First-principles data

ZrSn2GeSi2N8 in Pm
functional: LDA
remark: doubtful: it includes the strain energy of another functional's geometry
alloy formation enthalpy from the Pm parent compounds Sn3GeSi2N8 and Zr3GeSi2N8: 14.07 meV atom⁻¹